Simulation summary

BEEF-vdW on rescaled rev-vdW-DF2 geometries predicts that the Al_Sc defect in the topmost plane of the Sc-terminated (010) surface of ScSi (axes c < a < b) (remark: the same calculation in rev-vdW-DF2 missed its lab check on pure metals; reference state: run without spin, though it may be magnetic) has a segregation energy E_seg with respect to the same type of site at a depth of 4.8 Å (negative if this site is favoured) of -0.46 eV.
rev-vdW-DF2 gives the dissociation of Mo(NH2)Br4* into MoBr4* and NH2* on Mo/N-terminated β-Mo2N(001) (remark: this method missed its lab check) an activation energy (E_a) relative to the adsorbed reactant state of 0.83 eV.
optB88-vdW//rev-vdW-DF2 gives the decomposition of surface-bound CH2OH to surface-bound HCHO and hydrogen adatom on Cu(111) (remark: the same calculation in rev-vdW-DF2 missed its lab check) an activation energy (E_a) relative to the adsorbed reactant state of 0.99 eV.
r2SCAN+rVV10 gives the removal of one surface atom as TiBr4(g) on hydroxylated anatase TiO2(001), with 4.7 terminal OH per nm², after replacing 4.7 OH per nm² by Br (1.28 nm² cell) (remark: not checked against measurements; an upper bound) a lowest-energy removal cost among the sites examined, any ligands taken off the surface of 6.36 eV.
HSE06 on r2SCAN geometries predicts that a Zn atom (bonded to 4 O; 2.52 Å from the defect) at interstitial H (charge -1; as a hydroxyl; nearest metals Ga at 2.5 Å, Zn at 2.5 Å, In at 2.7 Å, Zn at 3.0 Å and In at 3.1 Å) in amorphous InGaZnO4 of low density (5.24 g/cm³) (remark: such values missed their lab check; a learned potential made the glass; it may ionize in a larger cell; metals trap two of the electrons, and in HSE06 such forms are almost never as stable as charge +1; includes a lasting rearrangement of the glass) has a ⁶⁷Zn NMR quadrupolar coupling parameter C_Q of 26.9 MHz.
scalar-relativistic LDA predicts that an isolated Na⁰–Lu⁰ atom pair (zero of energy at infinitely separated atoms, lowest electronic state obtained) (remark: not checked against measurements) has a V(r = 0.25 Å) of 7462.1 eV, a V(r = 0.3 Å) of 4787.5 eV, a V(r = 0.35 Å) of 3164.6 eV, a V(r = 0.4 Å) of 2177.1 eV, a V(r = 0.45 Å) of 1548.7 eV and a V(r = 0.5 Å) of 1125.6 eV.
HSE06 ΔSCF on r2SCAN geometries gives an O atom (neighbours In at 2.09 Å (which has 6 O), Zn at 2.15 Å (5 O), In at 2.21 Å (6 O), In at 2.29 Å (6 O)) in In-Ga-Zn oxide (amorphous, 3:1:2 metal atomic ratio) (non-defective cell, melt-quench realization 7) (remark: not checked against measurements; a learned potential made the glass) a XPS chemical shift ΔE_b of the O 1s level relative to its mean in the defect-free film of -0.48 eV.
ωB97M-V/C-PCM//B3LYP-D4 gives the NH3-assisted oxidation by H2O2 in water of the Si-Ge bond in a SiH2(GeH3)-GeH3 cluster representing SiGe (3 additional explicit water molecules, 1 M preassociated etchant, stepwise oxidation) (remark: this method missed its lab check; the change with temperature is unreliable; ωB97M-V's barriers for Ge and SiGe are far above those from measured etch rates) a common logarithm of the transition-state theory (TST) rate per bond per second with 1 molar pre-associated etchant at 80 °C of -3.2.
scalar-relativistic MP2 gives an isolated S⁰–Xe⁰ atom pair (zero of energy at infinitely separated atoms, lowest electronic state obtained) (remark: not checked against measurements) a V(r = 0.9 Å) of 242.1 eV, a V(r = 1 Å) of 165.8 eV, a V(r = 1.1 Å) of 114.4 eV, a V(r = 1.2 Å) of 78.39 eV, a V(r = 1.3 Å) of 52.90 eV and a V(r = 1.4 Å) of 35.14 eV.
r²SCAN gives the Si adatom on the Si/Zr-terminated (001) surface of C49 ZrSi2 (surface reconstruction not considered) (remark: this method missed its lab check on pure metals' adatoms; uses lower magnetic states in which it wasn't relaxed; this ideal face wouldn't be stable in equilibrium) a migration energy along [100] of 0.47 eV and a saddle-point energy for migration along [100] relative to the path's lowest metastable state of 0.18 eV.
LAK + Boltzmann transport with a constant relaxation time predicts that antiperovskite Sc3PbB (r²SCAN geometry) (remark: the same calculation in r2SCAN missed its lab check on Hall coefficients for a constant mean free path; the mean Hall coefficient's sign depends on the scattering that is assumed) has an ordinary R_H at 295 K (low-field limit, negative if electron-like) of -33.3 ×10⁻¹⁰ m³/C.
PBEsol gives a pseudomorphic Pt overlayer on V(110) (remark: the same calculation in r2SCAN+rVV10 missed its lab check on wetting; the program warned about an electronic state) a binding energy per atom of the first monolayer relative to free atoms (positive = bound) of 7.43 eV.
LAK + defect scattering theory predicts that interstitial nitrogen (N_i) in Mo5Si3 (space group I4/mcm, #140) (remark: not checked against measurements) has an isotropic average of the dilute-limit defect resistivity per at.% of 35.7 μΩ cm per at.%.
r2SCAN+rVV10 gives HCOOH adsorbed on β-Si3N4(0001) carrying 6.0 F atoms and 6.0 NH groups per square nanometre (not dissociated, surface concentration 0.67E14 cm-2) a net Bader charge of the adsorbate of 0.02 e and a vacuum level shift upon adsorption of -0.27 eV.
r2SCAN with semicore states predicts that an O atom (bonded to 4 In at 2.15 to 2.34 Å) in amorphous In2O3 (a-In2O3) (non-defective cell, melt-quench realization 2) (remark: such values missed their lab check; a learned potential made the glass) has a C_Q(¹⁷O) of 2.69 MHz.
ωB97M-V/SMD//B3LYP-D4 gives Si–N bond cleavage by H3PO4 together with H3O⁺ in the silicon nitride cluster model Si(NHSiH3)3-NH2 in aqueous solution (3 additional explicit water molecules, 1 M preassociated etchant, associative pathway) (remark: this method missed its lab check; in ωB97M-V/SMD it lies below a neighboring minimum, so is no barrier from that side) a Gibbs free energy of the first transition state (Si-O bond formation) relative to the separated reactants at 25 °C of -10.2 kJ/mol.
RPBE//rev-vdW-DF2 predicts that the reaction Rh(cod)(Cp)* + O* → Rh(cyclo[CCHCHCHCH])(cod)* + OH* on Rh(111) (cod: 1,5-cyclooctadiene) (remark: this method puts whole depositions too far uphill) has an energy of reaction with all species adsorbed separately of -0.75 eV.
r2SCAN-D4/SMD//B3LYP-D4 with no outer waters predicts that the aqueous conversion of [Zr(NH2O)(OH)(H2O)5]²⁺ (distorted dodecahedral, singlet, ligand bound by 1 O on N and 1 amine N) to [Zr(NH2OH)(OH)2(H2O)4]²⁺ (pentagonal bipyramidal, singlet, ligand bound by 1 O on N, protonated at amine N) (balanced by liquid water; ligand, in any protonation state: hydroxylamine) (remark: not checked against measurements) has a standard ΔG at 25 °C of 2.9 kJ/mol.
B2GP-PLYP-D3(BJ)//ωB97X-D3(BJ) gives Cl atom elimination from AsCl3 upon gas-phase electron capture to leave the AsCl2⁻ anion (remark: not checked against measurements; a ground state's spin is unsure) a 0 K thermochemical limit for the reaction of 1.40 eV.
r2SCAN + harmonic transition-state theory gives hydrogen diffusing interstitially in Ta (space group Im-3m, #229) (tunneling neglected, 1 bar H2, assuming a dilute solution and no compound formation) (remark: this method missed its lab check on activation energies; beyond the dilute limit, so only a formal value) a base-10 logarithm of the permeability in atoms per meter per second at 100 °C of 22.7, a base-10 logarithm of the permeability in atoms per meter per second at 400 °C of 21.1 and a base-10 logarithm of the permeability in atoms per meter per second at 800 °C of 20.4.
r2SCAN on r2SCAN+rVV10 geometries gives a Cl atom (bonded to Si, and to Ni of the surface) of intact adsorbed Si2Cl6 on clean (010)-oriented NiSi surface (Pnma convention, b shorter than a and c) (surface coverage 0.89 nm⁻²) (remark: the thin slab distorts; the surface is metastable, as it has a lower form; at best metastable, as a reacted form is lower) a net Bader charge of the chlorine atom in the ground state of -0.73 e, a QTAIM charge of Cl in the presence of the core hole, including the hole's charge of -0.12 e and a Bader electron gain ΔN of the adsorbate in response to core ionization (overestimates the transferred charge) of 0.55.
PBEsol (partly with r2SCAN force constants) + T-matrix and Boltzmann transport predicts that interstitial zinc (Zn_i) in zincblende GaP (space group F-43m, #216) (BTE-RTA, T = 300 K, q = +2, n_def = 1e20 cm⁻³, carrier-phonon scattering not included) (remark: the same calculation in r2SCAN missed its lab check on dopants that give free carriers; the defect's scattering is probably a little low) has a frequency below which phonons carry 50% of the heat of 1.3 THz and a phonon mean free path at 50% cumulative thermal conductivity of 640 nm.
B3LYP-D4/C-PCM with no outer waters predicts that aqueous [Ru(C2H8N2)(H2O)4]³⁺ (octahedral, doublet, ligand bound by 2 amine N; ligand, in any protonation state: ethylenediamine) has a d(O–H) of the most positively charged hydrogen of 0.974 Å, a zero-point energy of 578.3 kJ/mol and a CN of Ru of 6.
optB88-vdW//rev-vdW-DF2 gives the reaction 2 Al(CH3)3(g) + MoO2I2(g) → Mo(s) + 2 AlI(g) + 2 CO(g) + H2(g) + 4 CH4(g) (remark: this method missed its lab check, putting depositions too far uphill) an electronic contribution to the reaction energy of 3.17 eV, a ΔG at 200 °C with each gas at 1 bar of -0.44 eV, a ΔG at 300 °C with each gas at 1 bar of -1.13 eV and a ΔG at 400 °C with each gas at 1 bar of -1.80 eV.